Calculated properties

GGA-PBEsol run on interstitial H at the (103)[010] symmetric tilt grain boundary in C11b WSi₂, area per solute atom of 1.00 nm² (remark: not checked against measurements) finished: segregation energy for the energetically preferred site, interstitial solute in bulk WSi₂ as reference (negative = stable segregation) = -0.13 eV